| Formula | Space group | experiment | Method | Calculated band gap with SOC [eV] |
|---|---|---|---|---|
| SrNiSn₃ | #107 | band gap 0 eV (a metal, no gap) | r2SCAN | 0.00 |
| Ba₄IrBr₄ | #12 | - | r2SCAN+rVV10 | 0.00 |
| Sc2IO6 | P42/mnm | - | r2SCAN | 0.00 |
| HfCu₂ | #139 | - | r2SCAN | 0.00 |
| Ba₁₁Bi₁₀ | #139 | - | r2SCAN+rVV10 | 0.00 |
| Ce₂UNpN₄ | #10 | - | r2SCAN | 0.00 |
| PdPt₅Zn₂ | #55 | - | r2SCAN | 0.00 |
| HfTi₂C | #166 | - | r2SCAN | 0.00 |
| BaCaMg₂Sn₂ | #164 | - | HSE06 | 0.00 |
| BaAuSe2 | P4mm | - | r2SCAN+rVV10 | 0.00 |
| Zr₂As₂TeSe | #44 | - | HSE06 | 0.00 |
| Au5ZnGa | Cmcm | - | r2SCAN | 0.00 |